DFT results

tetragonal Ir<sub>5</sub>Sn<sub>7</sub> (I4mm), r²SCAN geometry by r2SCAN + Boltzmann transport with a constant relaxation time (remark: this method missed its lab check on Hall coefficients for a constant mean free path) => weak-field ordinary Hall coefficient at 295 K with the magnetic field along the a axis 9.84 ×10⁻¹⁰ m³/C, low-field ordinary Hall coefficient R<sub>H</sub> at 295 K for B ∥ c 10.7 ×10⁻¹⁰ m³/C, directionally averaged low-field Hall coefficient R<sub>0</sub> at T = 295 K 10.1 ×10⁻¹⁰ m³/C
hexagonal LiHg<sub>3</sub> (P6<sub>3</sub>/mmc), r²SCAN geometry by r2SCAN + Boltzmann transport with a constant relaxation time (remark: this method missed its lab check on Hall coefficients for a constant mean free path) => weak-field ordinary Hall coefficient at 295 K with the magnetic field along the a axis -1.37 ×10⁻¹⁰ m³/C, low-field ordinary Hall coefficient R<sub>H</sub> at 295 K for B ∥ c -2.05 ×10⁻¹⁰ m³/C, directionally averaged low-field Hall coefficient R<sub>0</sub> at T = 295 K -1.60 ×10⁻¹⁰ m³/C
orthorhombic MoCo<sub>2</sub>B<sub>4</sub> (Immm), r2SCAN-relaxed structure, a < b < c by LAK + Boltzmann transport with a constant relaxation time (remark: the same calculation in r2SCAN missed its lab check on Hall coefficients for a constant mean free path; a component's sign depends on the scattering that is assumed) => weak-field ordinary Hall coefficient at 295 K with the magnetic field along the a axis -0.066 ×10⁻¹⁰ m³/C, ordinary Hall effect (OHE) coefficient in a weak b-axis magnetic field at 295 K (negative for electrons) -1.28 ×10⁻¹⁰ m³/C, low-field ordinary Hall coefficient R<sub>H</sub> at 295 K for B ∥ c 0.561 ×10⁻¹⁰ m³/C, directionally averaged low-field Hall coefficient R<sub>0</sub> at T = 295 K -0.262 ×10⁻¹⁰ m³/C
monoclinic Ta<sub>2</sub>PdSe<sub>6</sub> (C2/m), structure optimized with r2SCAN, axes chosen so that a > c > b by PBEsol + Boltzmann transport with a constant mean free path (remark: the same calculation in r2SCAN missed its lab check; without dispersion, so weakly bound layers or chains may lie too far apart; the mean Hall coefficient's sign depends on the scattering that is assumed; so anisotropic that a polycrystal's value can lie far from the mean; numerically unsure, as it hardly conducts in one direction) => directionally averaged low-field Hall coefficient R<sub>0</sub> at T = 295 K -0.765 ×10⁻¹⁰ m³/C
1T-palladium ditelluride, r²SCAN geometry by HSE06 + Boltzmann transport with a constant mean free path (remark: the same calculation in r2SCAN missed its lab check; without dispersion, so weakly bound layers or chains may lie too far apart) => weak-field ordinary Hall coefficient at 295 K with the magnetic field along the a axis -4.29 ×10⁻¹⁰ m³/C, low-field ordinary Hall coefficient R<sub>H</sub> at 295 K for B ∥ c -5.67 ×10⁻¹⁰ m³/C, directionally averaged low-field Hall coefficient R<sub>0</sub> at T = 295 K -4.75 ×10⁻¹⁰ m³/C
Pd3Pb (Pm-3m), r2SCAN structure by HSE06 + Boltzmann transport with a constant mean free path (remark: the same calculation in r2SCAN missed its lab check) => ordinary low-field Hall coefficient R<sub>H</sub> at 295 K (negative for electrons) 46.5 ×10⁻¹⁰ m³/C
monoclinic Sc<sub>3</sub>NiSi<sub>3</sub> (C2/m), geometry optimized at the r²SCAN level, axis convention b < a < c by HSE06 + Boltzmann transport with a constant mean free path (remark: the same calculation in r2SCAN missed its lab check) => directionally averaged low-field Hall coefficient R<sub>0</sub> at T = 295 K 4.63 ×10⁻¹⁰ m³/C
Heusler ScPd<sub>2</sub>Sn (Fm-3m), r²SCAN geometry by HSE06 + Boltzmann transport with a constant mean free path (remark: the same calculation in r2SCAN missed its lab check) => ordinary low-field Hall coefficient R<sub>H</sub> at 295 K (negative for electrons) 3.57 ×10⁻¹⁰ m³/C
hexagonal ScRe<sub>2</sub> (P6<sub>3</sub>/mmc), r²SCAN geometry by HSE06 + Boltzmann transport with a constant mean free path (remark: the same calculation in r2SCAN missed its lab check; the mean Hall coefficient's sign depends on the scattering that is assumed) => weak-field ordinary Hall coefficient at 295 K with the magnetic field along the a axis -1.86 ×10⁻¹⁰ m³/C, low-field ordinary Hall coefficient R<sub>H</sub> at 295 K for B ∥ c 1.47 ×10⁻¹⁰ m³/C, directionally averaged low-field Hall coefficient R<sub>0</sub> at T = 295 K -0.751 ×10⁻¹⁰ m³/C
hexagonal TiPdGe (P-62m), r²SCAN geometry by PBEsol + Boltzmann transport with a constant mean free path (remark: the same calculation in r2SCAN missed its lab check; the mean Hall coefficient's sign depends on the scattering that is assumed) => weak-field ordinary Hall coefficient at 295 K with the magnetic field along the a axis -2.19 ×10⁻¹⁰ m³/C, low-field ordinary Hall coefficient R<sub>H</sub> at 295 K for B ∥ c 7.99 ×10⁻¹⁰ m³/C, directionally averaged low-field Hall coefficient R<sub>0</sub> at T = 295 K 1.21 ×10⁻¹⁰ m³/C
tetragonal LaPd<sub>2</sub>Al<sub>2</sub> (P4/nmm), r²SCAN geometry by HSE06 + Boltzmann transport with a constant relaxation time (remark: the same calculation in r2SCAN missed its lab check on Hall coefficients for a constant mean free path; the mean Hall coefficient's sign depends on the scattering that is assumed; so anisotropic that a polycrystal's value can lie far from the mean) => weak-field ordinary Hall coefficient at 295 K with the magnetic field along the a axis 0.391 ×10⁻¹⁰ m³/C, low-field ordinary Hall coefficient R<sub>H</sub> at 295 K for B ∥ c 1.89 ×10⁻¹⁰ m³/C, directionally averaged low-field Hall coefficient R<sub>0</sub> at T = 295 K 0.891 ×10⁻¹⁰ m³/C
Nb5Ge3 (P63/mcm), r2SCAN structure by r2SCAN + Boltzmann transport with a constant relaxation time (remark: this method missed its lab check on Hall coefficients for a constant mean free path; the mean Hall coefficient's sign depends on the scattering that is assumed) => weak-field ordinary Hall coefficient at 295 K with the magnetic field along the a axis 2.56 ×10⁻¹⁰ m³/C, low-field ordinary Hall coefficient R<sub>H</sub> at 295 K for B ∥ c -10.2 ×10⁻¹⁰ m³/C, directionally averaged low-field Hall coefficient R<sub>0</sub> at T = 295 K -1.71 ×10⁻¹⁰ m³/C
cubic Nb<sub>3</sub>Al<sub>2</sub>C (P4<sub>1</sub>32), r²SCAN geometry by LAK + Boltzmann transport with a constant mean free path (remark: the same calculation in r2SCAN missed its lab check) => ordinary low-field Hall coefficient R<sub>H</sub> at 295 K (negative for electrons) -11.8 ×10⁻¹⁰ m³/C
tetragonal BaCu<sub>2</sub>As<sub>2</sub> (I4/mmm), r²SCAN geometry by LAK + Boltzmann transport with a constant mean free path (remark: the same calculation in r2SCAN missed its lab check) => weak-field ordinary Hall coefficient at 295 K with the magnetic field along the a axis 1.08 ×10⁻¹⁰ m³/C, low-field ordinary Hall coefficient R<sub>H</sub> at 295 K for B ∥ c 1.31 ×10⁻¹⁰ m³/C, directionally averaged low-field Hall coefficient R<sub>0</sub> at T = 295 K 1.16 ×10⁻¹⁰ m³/C
Chevrel-phase YMo<sub>6</sub>S<sub>8</sub>, r²SCAN geometry by LAK + Boltzmann transport with a constant mean free path (remark: the same calculation in r2SCAN missed its lab check; so anisotropic that a polycrystal's value can lie far from the mean) => weak-field ordinary Hall coefficient at 295 K with the magnetic field along the a axis 11.6 ×10⁻¹⁰ m³/C, low-field ordinary Hall coefficient R<sub>H</sub> at 295 K for B ∥ c 27.2 ×10⁻¹⁰ m³/C, directionally averaged low-field Hall coefficient R<sub>0</sub> at T = 295 K 16.8 ×10⁻¹⁰ m³/C
C40 vanadium disilicide, r²SCAN geometry by PBEsol + Boltzmann transport with a constant relaxation time (remark: the same calculation in r2SCAN missed its lab check on Hall coefficients for a constant mean free path) => weak-field ordinary Hall coefficient at 295 K with the magnetic field along the a axis -3.50 ×10⁻¹⁰ m³/C, low-field ordinary Hall coefficient R<sub>H</sub> at 295 K for B ∥ c 0.228 ×10⁻¹⁰ m³/C, directionally averaged low-field Hall coefficient R<sub>0</sub> at T = 295 K -2.26 ×10⁻¹⁰ m³/C
Heusler MgNi<sub>2</sub>Sn, r²SCAN geometry by r2SCAN with spin–orbit coupling + Boltzmann transport with a constant mean free path (remark: the same calculation in r2SCAN missed its lab check) => ordinary low-field Hall coefficient R<sub>H</sub> at 295 K (negative for electrons) 0.630 ×10⁻¹⁰ m³/C
hexagonal SnNbS<sub>2</sub> (P6<sub>3</sub>/mmc), r²SCAN geometry by r2SCAN with spin–orbit coupling + Boltzmann transport with a constant mean free path (remark: the same calculation in r2SCAN missed its lab check; the mean Hall coefficient's sign depends on the scattering that is assumed; so anisotropic that a polycrystal's value can lie far from the mean) => weak-field ordinary Hall coefficient at 295 K with the magnetic field along the a axis 6.11 ×10⁻¹⁰ m³/C, low-field ordinary Hall coefficient R<sub>H</sub> at 295 K for B ∥ c 0.677 ×10⁻¹⁰ m³/C, directionally averaged low-field Hall coefficient R<sub>0</sub> at T = 295 K 4.30 ×10⁻¹⁰ m³/C
A15 Mo<sub>3</sub>Ga (Pm-3n), r²SCAN geometry by r2SCAN + Boltzmann transport with a constant relaxation time (remark: this method missed its lab check on Hall coefficients for a constant mean free path) => ordinary low-field Hall coefficient R<sub>H</sub> at 295 K (negative for electrons) -0.719 ×10⁻¹⁰ m³/C
monoclinic YNi<sub>2</sub>B<sub>2</sub> (C2/c), structure optimized with r2SCAN, axes chosen so that a > c > b by LAK + Boltzmann transport with a constant relaxation time (remark: the same calculation in r2SCAN missed its lab check on Hall coefficients for a constant mean free path; so anisotropic that a polycrystal's value can lie far from the mean) => directionally averaged low-field Hall coefficient R<sub>0</sub> at T = 295 K 1.19 ×10⁻¹⁰ m³/C
hexagonal LuAgSn (P-62m), r²SCAN geometry by PBEsol + Boltzmann transport with a constant mean free path (remark: the same calculation in r2SCAN missed its lab check; so anisotropic that a polycrystal's value can lie far from the mean) => weak-field ordinary Hall coefficient at 295 K with the magnetic field along the a axis -13.0 ×10⁻¹⁰ m³/C, low-field ordinary Hall coefficient R<sub>H</sub> at 295 K for B ∥ c 53.2 ×10⁻¹⁰ m³/C, directionally averaged low-field Hall coefficient R<sub>0</sub> at T = 295 K 9.06 ×10⁻¹⁰ m³/C
tetragonal LuNi<sub>2</sub>Si<sub>2</sub> (I4/mmm), r²SCAN geometry by HSE06 + Boltzmann transport with a constant mean free path (remark: the same calculation in r2SCAN missed its lab check) => weak-field ordinary Hall coefficient at 295 K with the magnetic field along the a axis 0.581 ×10⁻¹⁰ m³/C, low-field ordinary Hall coefficient R<sub>H</sub> at 295 K for B ∥ c -0.591 ×10⁻¹⁰ m³/C, directionally averaged low-field Hall coefficient R<sub>0</sub> at T = 295 K 0.190 ×10⁻¹⁰ m³/C
hexagonal Nb<sub>3</sub>S<sub>4</sub> (P6<sub>3</sub>/m), r²SCAN geometry by LAK + Boltzmann transport with a constant relaxation time (remark: the same calculation in r2SCAN missed its lab check on Hall coefficients for a constant mean free path; the mean Hall coefficient's sign depends on the scattering that is assumed; so anisotropic that a polycrystal's value can lie far from the mean) => weak-field ordinary Hall coefficient at 295 K with the magnetic field along the a axis -10.7 ×10⁻¹⁰ m³/C, low-field ordinary Hall coefficient R<sub>H</sub> at 295 K for B ∥ c 9.50 ×10⁻¹⁰ m³/C, directionally averaged low-field Hall coefficient R<sub>0</sub> at T = 295 K -3.99 ×10⁻¹⁰ m³/C
CsCl-type CaPd (Pm-3m), r²SCAN geometry by HSE06 + Boltzmann transport with a constant relaxation time (remark: the same calculation in r2SCAN missed its lab check on Hall coefficients for a constant mean free path) => ordinary low-field Hall coefficient R<sub>H</sub> at 295 K (negative for electrons) -3.38 ×10⁻¹⁰ m³/C